First-principles data

C12H16HgN2S8 [C2/m]
functional: PET-OMAD-S+D3(BJ) (machine-learned potential)
lowest optical phonon at the zone centre (negative if imaginary): -40.96 cm⁻¹

YRu2P2 [P4/nmm]
functional: PET-OMat-S (machine-learned potential)
lowest optical phonon at the zone centre (negative if imaginary): 60.62 cm⁻¹

Au2Cu3NiSn2 [Amm2]
functional: MACE-MPA-0 (machine-learned potential)
lowest optical phonon at the zone centre (negative if imaginary): 35.53 cm⁻¹

rhombohedral MgNi$_4$Ga$_3$ [R$\bar{3}$m]
functional: MACE-MPA-0 (machine-learned potential)
lowest optical phonon at the zone centre (negative if imaginary): 78.95 cm⁻¹

monoclinic Hg$_3$PI$_3$ [Pm]
functional: PBEsol
lowest optical phonon at the zone centre (negative if imaginary): 17.69 cm⁻¹

trigonal Hf$_3$SnS$_5$Se$_3$ [P3m1]
functional: PET-OMAD-S+D3(BJ) (machine-learned potential)
lowest optical phonon at the zone centre (negative if imaginary): 20.62 cm⁻¹

tetragonal Ta$_4$RhNi [I422]
functional: HSE06
lowest optical phonon at the zone centre (negative if imaginary): 72.05 cm⁻¹

BaZrPd2Sb2 [P-3m1]
functional: MACE-MPA-0 (machine-learned potential)
lowest optical phonon at the zone centre (negative if imaginary): 64.46 cm⁻¹

KNa2P [Pmmn]
functional: PET-OMat-S (machine-learned potential)
lowest optical phonon at the zone centre (negative if imaginary): 48.01 cm⁻¹

C10H2CuF12O4 [P-1], at 4 GPa
functional: r²SCAN+D3(BJ)
lowest optical phonon at the zone centre (negative if imaginary): 46.91 cm⁻¹

cubic LiScRhPt [F$\bar{4}$3m]
functional: PBEsol
lowest optical phonon at the zone centre (negative if imaginary): 138.6 cm⁻¹

PdCoFe4 [P4/mmm]
functional: SevenNet-l3i5 (machine-learned potential)
remark: doubtful: it relaxed to a cell whose proportions differ from the given one's by over 8%
lowest optical phonon at the zone centre (negative if imaginary): 106.7 cm⁻¹

monoclinic ordered Zn$_{0.8}$Hg$_{0.2}$S$_{0.8}$Te$_{0.2}$ [Cm]
functional: MACE-MPA-0 (machine-learned potential)
lowest optical phonon at the zone centre (negative if imaginary): 33.61 cm⁻¹

orthorhombic C$_3$H$_5$N$_3$O$_8$ [Cmc2$_1$], under 8 GPa
functional: rVV10
lowest optical phonon at the zone centre (negative if imaginary): 30.41 cm⁻¹

orthorhombic LaCoGaSi [Cmcm]
functional: HSE06
lowest optical phonon at the zone centre (negative if imaginary): 32.10 cm⁻¹

triclinic C$_{14}$H$_{14}$B$_2$N$_2$O$_{12}$Pt [P$\bar{1}$], under 3 GPa
functional: rVV10
lowest optical phonon at the zone centre (negative if imaginary): 43.33 cm⁻¹

Cs2NpI6 [Fm-3m]
functional: MACE-MPA-0+D3(BJ) (machine-learned potential)
lowest optical phonon at the zone centre (negative if imaginary): 23.69 cm⁻¹

V2WFe2 [R-3m]
functional: PBEsol
lowest optical phonon at the zone centre (negative if imaginary): 197.6 cm⁻¹

La2Mo4O15 [P21/c], -0.5% biaxial strain in the (001) plane
functional: PBEsol
lowest optical phonon at the zone centre (negative if imaginary): 40.92 cm⁻¹

BaMoS4 [I41/a]
functional: PBEsol
lowest optical phonon at the zone centre (negative if imaginary): -33.67 cm⁻¹

cubic NbMoRuPt [F$\bar{4}$3m]
functional: PET-OMat-S (machine-learned potential)
lowest optical phonon at the zone centre (negative if imaginary): 101.9 cm⁻¹

tetragonal HfW$_2$CrN$_2$ [P4mm]
functional: MACE-MPA-0 (machine-learned potential)
lowest optical phonon at the zone centre (negative if imaginary): 73.14 cm⁻¹

V5CdC2 [Immm]
functional: PET-OMat-S (machine-learned potential)
lowest optical phonon at the zone centre (negative if imaginary): 111.0 cm⁻¹

tetragonal Li$_3$PO$_4$ [I$\bar{4}$2m]
functional: PET-OMat-S (machine-learned potential)
lowest optical phonon at the zone centre (negative if imaginary): 242.5 cm⁻¹